surface reaction cyclo[C(CHCH₂)CHCHCHCH](ads) → cyclo[C(CHCH)CHCHCHCH](ads) + H(ads) on Rh(211) by harmonic transition-state theory on optB88-vdW//rev-vdW-DF2 (remark: the same calculation in rev-vdW-DF2 missed its lab check on barriers) -> log10(kf/s⁻¹) at 200 °C 5.2, log10(kf/s⁻¹) at 300 °C 6.5, log10(kf/s⁻¹) at 400 °C 7.5, log10 kb (s⁻¹ per site, unit coverages) at 300 °C 8.7
surface decomposition of Ru(CH₃CH)* to Ru* + CH₃CH* over Ru(0001) by harmonic transition-state theory on RPBE//rev-vdW-DF2 -> log10(kf/s⁻¹) at 200 °C 8.8, log10(kf/s⁻¹) at 300 °C 9.5, log10(kf/s⁻¹) at 400 °C 10.0, log10 kb (s⁻¹ per site, unit coverages) at 300 °C 8.1
*MoO₂Cl₂ + *Si → *MoO₂Cl + *SiCl on Mo(321) by harmonic transition-state theory on optB88-vdW//rev-vdW-DF2 (remark: the same calculation in rev-vdW-DF2 missed its lab check on barriers) -> log₁₀(k1/s⁻¹), forward step, per site with θ = 1 for each adsorbed reactant, T = 200 °C 1.0, log₁₀(k1/s⁻¹), forward step, per site with θ = 1 for each adsorbed reactant, T = 300 °C 3.2, log₁₀(k1/s⁻¹), forward step, per site with θ = 1 for each adsorbed reactant, T = 400 °C 4.7, log10 kb (s⁻¹ per site, unit coverages) at 300 °C 8.6
reaction Ni(CH3CH(CH2)CH3)Cl* → NiCl* + CH3CH(CH2)CH3* on Al/Ni-terminated NiAl(110) by harmonic transition-state theory on r²SCAN+rVV10//rev-vdW-DF2 (remark: the same calculation in rev-vdW-DF2 missed its lab check on barriers) -> log10(kf/s⁻¹) at 200 °C 5.6, log10(kf/s⁻¹) at 300 °C 6.9, log10(kf/s⁻¹) at 400 °C 7.7, log10 kb (s⁻¹ per site, unit coverages) at 300 °C 11.5
dissociation of an adsorbed C6 chain into CCCCC* and C* on the Ir(211) surface, chain-C6: a chain of bare carbon atoms by harmonic transition-state theory on r²SCAN+rVV10//rev-vdW-DF2 (remark: the same calculation in rev-vdW-DF2 missed its lab check on barriers; a much lower path may exist) -> log10(kf/s⁻¹) at 200 °C -1.2, log10(kf/s⁻¹) at 300 °C 1.5, log10(kf/s⁻¹) at 400 °C 3.4, log10 kb (s⁻¹ per site, unit coverages) at 300 °C -2.1
MoO₂Cl* → MoO₂* + Cl* on the Mo/Si-terminated (110) surface of tetragonal MoSi₂ by harmonic transition-state theory on r²SCAN+rVV10//rev-vdW-DF2 (remark: the same calculation in rev-vdW-DF2 missed its lab check on barriers; the barrier may be too low, as DFT didn't follow the whole path; the saddle is mainly another motion than the bond's breaking) -> log10(kf/s⁻¹) at 200 °C 3.0, log10(kf/s⁻¹) at 300 °C 4.7, log10(kf/s⁻¹) at 400 °C 5.9, log10 kb (s⁻¹ per site, unit coverages) at 300 °C 4.5
the reaction Co(iPr-amd)2* → Co(iPr-amd)* + iPr-amd* on Al/Co-terminated CoAl(110), iPr-amd: N,N'-diisopropylacetamidinate by harmonic transition-state theory on optB88-vdW//rev-vdW-DF2 (remark: the same calculation in rev-vdW-DF2 missed its lab check on barriers; the program warned about an electronic state; the saddle has no imaginary mode on a rigid slab; DFT didn't follow the whole path) -> log10(kf/s⁻¹) at 200 °C 2.1, log10(kf/s⁻¹) at 300 °C 3.5, log10(kf/s⁻¹) at 400 °C 4.5, log10 kb (s⁻¹ per site, unit coverages) at 300 °C -4.5
the reaction PO* → O* + P* on Si-terminated C54-TiSi2(111) by harmonic transition-state theory on optB88-vdW//rev-vdW-DF2 (remark: the same calculation in rev-vdW-DF2 missed its lab check on barriers) -> log10(kf/s⁻¹) at 200 °C 11.2, log10(kf/s⁻¹) at 300 °C 11.5, log10(kf/s⁻¹) at 400 °C 11.7, log10 kb (s⁻¹ per site, unit coverages) at 300 °C 3.1